Computed values

| compound | space group | functional | result |
|---|---|---|---|
| magnesium zirconium tantalum nitride (Mg2ZrTa3N6) | C2/m | r2SCAN | shortest Ta–N bond length 2.10 Å; shortest Mg–N bond length 2.17 Å; shortest Zr–N bond length 2.23 Å |
| CaPt3In2 | P6/mmm | r2SCAN | shortest Pt–In bond length 2.71 Å; shortest Ca–In bond length 3.31 Å |
| Cs2PoSe2V | C2/m | r²SCAN+rVV10 | shortest V–Se bond length 2.27 Å; shortest V–Po bond length 2.59 Å; shortest Cs–Se bond length 3.60 Å |
| PaReAl2 intermetallic | P21/m | r2SCAN | shortest Pa–Re bond length 2.61 Å; shortest Re–Al bond length 2.66 Å |